{"formula": "HgCd2Se2Te", "sg": "Cm", "case": "neutral Te-site vacancy, periodic cell with 36 atoms", "xc": "sX-LDA", "calculated largest gap near E_F [eV]": 1.057, "calculated E_gap (HOMO-LUMO) [eV]": 1.057}
{"formula": "PrTeCl", "sg": "P4/nmm", "case": "Se dopant on a Cl site, dopant: Se, 25%", "xc": "HSEsol", "calculated largest gap near E_F [eV]": 0.617, "calculated E_gap (HOMO-LUMO) [eV]": 0.000}
{"formula": "BaNiO3 (barium nickelate)", "sg": "P6_3mc", "case": "Ti dopant on a Ba site, site fraction 1/6", "xc": "HSE", "calculated largest gap near E_F [eV]": 1.943, "calculated E_gap (HOMO-LUMO) [eV]": 0.112, "cell spin magnetic moment [μ_B]": 2, "maximum local spin moment [μ_B]": 0.795}
{"formula": "AlGaIn4N6", "sg": "R3", "case": "Ge dopant on an In site (site 2 of 2), site fraction 1/8", "xc": "r²SCAN", "calculated largest gap near E_F [eV]": 0.574, "calculated E_gap (HOMO-LUMO) [eV]": 0.000}
{"formula": "Sr2ZrTiO6", "sg": "C2/m", "case": "neutral Zr vacancy, 40-atom cell", "xc": "HSE", "calculated largest gap near E_F [eV]": 2.256, "calculated E_gap (HOMO-LUMO) [eV]": 0.000, "cell spin magnetic moment [μ_B]": 4, "maximum local spin moment [μ_B]": 0.782}
{"formula": "Cd2MgSeTe2", "sg": "P1", "case": "I dopant on a Se site (next to 2 Cd and 2 Mg), site fraction 1/6", "xc": "HSE", "calculated largest gap near E_F [eV]": 1.725, "calculated E_gap (HOMO-LUMO) [eV]": 0.000}
{"formula": "LiZrRhSn", "sg": "F-43m", "case": "neutral Rh vacancy, 32-atom cell", "xc": "SOGGA11", "calculated largest gap near E_F [eV]": 0.885, "calculated E_gap (HOMO-LUMO) [eV]": 0.000}
{"formula": "Zn2SiO4", "sg": "I-42d", "xc": "HSE", "calculated largest gap near E_F [eV]": 4.728, "calculated E_gap (HOMO-LUMO) [eV]": 4.728, "experimental value": "Zn2SiO4 (willemite, R-3): band gap 5.4 eV"}